DFT results

| compound | space group | system | experimental value | theory | remark | result |
|---|---|---|---|---|---|---|
| orthorhombic SnCdO$_3$ | - | - | - | r2SCAN | - | cell volume per atom 12 A^3/atom |
| cubic zinc gallium oxide (ZnGa$_5$O$_8$) | F$\bar{4}$3m, #216 | - | - | r2SCAN | - | crystallographic density D$_x$ 6.06 g/cm³; signed distance to the hull of all other phases (positive above) 103 meV/atom; cohesion energy 4.64 eV/atom; DOS at the Fermi level 0.08 per eV per atom |
| monoclinic molybdenum ruthenium germanide (MoRuGe$_4$) | Cm, #8 | - | - | HSE06 | - | ΔE$_f$ -0.2 eV/atom |
| orthorhombic copper iron selenide (CuFe$_2$Se$_3$) | Pnma, #62 | - | - | r2SCAN | - | shear modulus G 21 GPa; Young's modulus 55 GPa |
| delta-Ga$_2$O$_3$ | - | - | Ga2O3 (β, C2/m): bulk modulus = 185 GPa (Voigt average from measured single-crystal stiffnesses) | r2SCAN | - | compression modulus 213 GPa |
| monoclinic lithium vanadium oxide (LiVO$_3$) | C2/c, #15 | - | - | r2SCAN | - | cell volume per atom 13 A^3/atom |
| monoclinic LaB$_3$O$_6$ | C2/c, #15 | temperature: 300 | - | Boltzmann equation in PET-MAD, on a structure that the potential relaxed and DFT didn't | - | average lattice thermal conductivity at 300 K from the Boltzmann transport equation with a machine-learned potential 4.39 W/(m·K); BTE-calculated κ$_{latt}$ in the direction of easiest heat flow at 300 K (ML interatomic potential) 8.26 W/(m·K); lattice contribution to the thermal conductivity at 300 K, minimized over direction (Boltzmann equation, ML interatomic potential) 2.22 W/(m·K); max-to-min anisotropy ratio of the phonon thermal conductivity at 300 K from BTE calculations with a machine-learned force field 3.73; average lattice thermal conductivity without isotope scattering at 300 K from the Boltzmann transport equation with a machine-learned interatomic potential 4.48 W/(m·K); mean relative phonon linewidth at 300 K (BTE, machine-learning potential) 2.15 % |
| monoclinic Al$_5$O$_{15}$P$_3$ | C2, #5 | - | - | r2SCAN | - | ΔE$_f$ -2.9 eV/atom |
| TcGe | P213 | - | - | r2SCAN | - | crystallographic density D$_x$ 9.76 g/cm³; signed distance to the hull of all other phases (positive above) 14 meV/atom; cohesion energy 5.22 eV/atom; DOS at the Fermi level 0.76 per eV per atom |
| monoclinic lithium niobium oxide (Li$_5$NbO$_5$) | C2/m, #12 | - | - | r2SCAN | - | crystallographic density D$_x$ 3.24 g/cm³; signed distance to the hull of all other phases (positive above) 10 meV/atom; cohesion energy 5.03 eV/atom |
| cubic Y$_8$CP$_6$ | Fm$\bar{3}$m, #225 | - | - | a learned potential, Reuss's bound at 300 K, on a structure that the potential relaxed and DFT didn't | - | Reuss bulk modulus at 300 K from a machine-learning interatomic potential 87.8 GPa |
| rhombohedral SnGe$_2$N$_4$ | R$\bar{3}$m, #166 | wavelength: 355, thickness: 2000, diameter: 50, bias: 3, gap: HSE06, bands: semilocal, electron mobility: 294 | - | a photodiode's simulation (drift-diffusion from r2SCAN and HSE06, with an input set by hand) | with an input set by hand | PD bandwidth 10.02 GHz; QE (λ = 355 nm) 98 %; bandwidth-efficiency product 9.82 GHz; saturation photocurrent density 968.9 A/cm² |